ordered BaMo₀.₅W₀.₅O₃ (Fm3̄m)
functional: LAK
D(E) averaged from about 0.4 eV below to about 0.4 eV above EF: 0.194 states/eV per atom
spin polarization ratio near the Fermi energy: -95.72 %
largest atomic spin magnetic moment: 2.147 Bohr magnetons
energy of mixing ΔE_mix (reference states: BaMoO₃ and BaWO₃, both in space group Pm3̄m): -109.5 meV/atom

TaV₃B₄ (tantalum vanadium boride) (Cm)
functional: DFT (r2SCAN)
D(E) averaged from about 0.4 eV below to about 0.4 eV above EF: 0.301 states/eV per atom
energy of mixing ΔE_mix (reference states: TaB and VB, both in space group Cmcm): 39.24 meV/atom